Simulation summary

[r²SCAN] monoclinic lithium terbium tetraphosphate in C2/c: electrons per atom (filled shells, Tb 5d) = 1.1, band centre from the valence band top (filled shells, Tb 5d) = -3.24 eV, electrons per atom (filled shells, P 3p) = 1.1, band centre from the valence band top (filled shells, P 3p) = -5.41 eV, electrons per atom (filled shells, O 2p) = 5.0, band centre from the valence band top (filled shells, O 2p) = -2.55 eV
[r²SCAN] orthorhombic CeRh2Si in Cmcm: electrons per atom (filled shells, Si 3p) = 2.6, band centre from the Fermi level (filled shells, Si 3p) = -3.71 eV